crystal, symmetry, system, functional, remark, electron effective mass [electron masses]
TiHfLaLiO6, F-43m, -, r2SCAN, -, 0.67
Al2Ga5N7, R-3m, -, PBE, -, 0.28
Zn4S3Se, P3m1, -, PBEsol, -, 0.15
lithium orthotitanate, Cmcm, uniaxial strain ∥ [001]: -1%, GLLB-SC, "doubtful: the k-points may have missed a band edge, or a crossing of bands", 5.00